rutile tin dioxide, In–Ga defect pair (In_Sn–Ga_Sn), charge -1, spin 1/2, about Cs symmetry, nucleus: In with 6 O at 2.11 to 2.28 Å, part of the defect, 2.28 Å from the atom with the most spin | HSE06 hybrid DFT (remark: the isotropic part lacks core polarization) | Fermi contact hyperfine parameter a of ¹¹⁵In -54.5 MHz | b(¹¹⁵In) (A∥ = a + 2b) -2.04 MHz